Calculated properties

Formula  Space group  Case  Method  Remark  Result
Hf3N2O3  #8  manganese-for-hafnium substitution (MnHf), at (0.05, 0, 0.68) on Wyckoff site 2a, growth optimized to form this defect  r²SCAN with HSE06 band edges  -  defect formation energy at mid-gap 2.17 eV
CuB0.25Ga0.75Se2  #122  random solid solution  r2SCAN  -  formation energy -0.46 eV/atom
Zr5Pd9P7 (zirconium palladium phosphide)  #38  (011) surface, a half-occupied layer of P termination above Pd  r2SCAN  -  average surface formation energy 1.49 J m-2; tensile surface stress averaged over both faces and all in-plane directions 1.9 N/m
β-Ga2O3  #12  beryllium-for-gallium substitution neighboring a nitrogen-for-oxygen substitution (BeGa–NO)  r2SCAN  Be_Ga–N_O(+1) is lower with its parts further apart  binding energy E_b for (Be_Ga-N_O)^{•} formed from Be_Ga′ + N_O^{••} (> 0 is attractive) 1.18 eV